First-principles data

Task: estimate the r2SCAN molecular dynamics result for the recoil ejection of NH2 from the surface of AlN(0001):NH2(0.75 ML)+NH3(0.25 ML) on top Al atoms (1.00 nm² cell, 0 K, one simulation of a 5.31 eV kick along the outward normal to the whole NH2 unit, which is anchored by 1 N-Al bond and whose N sits 0.57 Å below the top atom).
Answer: atomic-sphere magnetic moment of the NH2 group at t = 6.83 fs 0.00 μ_B, atomic-sphere magnetic moment of the NH2 group at t = 14.23 fs 0.00 μ_B, atomic-sphere magnetic moment of the NH2 group at t = 22.91 fs 0.00 μ_B, atomic-sphere magnetic moment of the NH2 group at t = 33.41 fs 0.00 μ_B, atomic-sphere magnetic moment of the NH2 group at t = 45.41 fs 0.36 μ_B and atomic-sphere magnetic moment of the NH2 group at t = 60.41 fs 0.43 μ_B